Computed values

With PBE0-D3(BJ)/SMD//B3LYP-D4, we obtain for the solution-phase reaction H3PO4 + Zr(OH)(OSiH3)3 → Zr(OH)(OSiH3)2(OP(O)(OH)2) + SiH3(OH) (solvent: water) (undissociated species, c = 1 mol/L, pure H2O as implicit solvent only) (remark: checked against only a few measurements) a reaction Gibbs energy Δ_rG at 25 °C of -3.5 kJ mol⁻¹.
Calculations on one impact of a neutral 25 eV Ne atom on amorphous Si3N4 bearing fluorine and NH in a rearranged geometry (normal incidence, impact parameter 1.77 Å to H (0.7 Å above the top) and 1.30 Å to N (at the top), slab at 0 K, depths below the host's highest atom, negative above it) with r2SCAN molecular dynamics (remark: one trajectory, not a mean; a learned potential made the glass) yield a distance of the incident particle from the nearest target atom 26.5 fs into the simulation of 1.50 angstrom, a distance of the incident particle from the nearest target atom 36.4 fs into the simulation of 2.09 angstrom, a distance of the incident particle from the nearest target atom 53.6 fs into the simulation of 1.68 angstrom, a distance of the incident particle from the nearest target atom 70.6 fs into the simulation of 1.98 angstrom, a distance of the incident particle from the nearest target atom 88.8 fs into the simulation of 2.10 angstrom and a distance of the incident particle from the nearest target atom 106.4 fs into the simulation of 2.97 angstrom.